DFT results

With r2SCAN+rVV10, we obtain for a C atom (bonded to H and 2 C; one of 2 alike) of intact adsorbed MgCp2 on GaAs(110) (clean surface) (0.74 nm⁻² coverage) (remark: partly dissociated, with a bond stretched by over 18%) a bond length d(C-H) of 1.08 Å, a C-C bond length (min) of 1.38 Å, a longest C-C bond distance of 1.44 Å and a height above the topmost non-hydrogen atom of the adsorbate-free surface of 2.0 Å.